First-principles data

With HSE, we obtain for rhombohedral indium aluminum antimonide In₅AlSb₆ (space group No. 146) a theoretical bandgap of 0.56 eV.

Calculations on tetragonal cesium lithium manganese telluride CsLiMnTe₂ (space group No. 119) (biaxially strained by +1.6% in the (001) plane) with LAK (remark: not the ground state) yield a magnetic moment per atom of 1.00 μB per atom.

Calculations on rhombohedral cadmium mercury zinc sulfide CdHg₃ZnS₅ (space group No. 160) with MACE-MPA-0 (machine-learned potential) yield a volume per atom of 25.5 Å³ per atom.

Calculations on 2Ha-tantalum diselenide (-0.8% uniaxial strain parallel to [11̄00]) with rev-vdW-DF2 (remark: without LO-TO splitting) yield a maximum zone-center phonon frequency (no LO-TO splitting) of 260 1/cm.

With GGA-PBEsol, we obtain for rhombohedral indium sulfide In₃S (space group No. 166) (using the In₃Se cell parameters) a phonon resistivity ρ_ph perpendicular to c at T = 300 K of 37.94 μΩ-cm, a phonon-limited electrical resistivity ρ_c at 300 K of 36.21 μΩ-cm, an EPC constant λ of 1.015 and an electron mean free path at 300 K of 4.351 nm.

With r²SCAN, we obtain for rhombohedral aluminum tungsten oxide Al₆WO₁₂ (space group No. 148) (at a pressure of 6 GPa) a volume per atom of 8.8 Å³ per atom.

Calculations on orthorhombic V₅Al intermetallic (space group No. 65) with r²SCAN yield a frequency of the lowest Γ-point optical mode (negative values denote imaginary frequencies) of 151.4 1/cm.

With HSE, we obtain for AlGa2PAs2 (space group I-4m2) (+2% uniaxial strain along [100]) a theoretical bandgap of 1.95 eV.